DFT results

Task: estimate the PET-OMAD-S (machine-learned potential) result for B12P6As3Bi2Sb [No. 6].
Answer: heat of formation 0.03 eV atom⁻¹